[LAK with a full core hole on r²SCAN geometries] InGaZnO4 in a low-density amorphous state at 5.24 g/cm³, O atom (of a hydroxyl; neighbours Zn at 2.00 Å (which has 4 O), Zn at 2.06 Å (4 O), Zn at 2.11 Å (4 O); H at 0.987 Å; 0.99 Å from the defect) at interstitial H (charge +1; as a hydroxyl; nearest metals Zn at 2.4 Å, Zn at 2.4 Å, Zn at 2.7 Å, In at 2.8 Å and Ga at 2.9 Å) (remark: such values missed their lab check; a learned potential made the glass; includes a lasting rearrangement of the glass): O K-edge XAS onset shift vs. the same atom in the defect-free structure = 1.91 eV, O K-edge NEXAFS centroid shift referenced to the same atom without the defect = 1.03 eV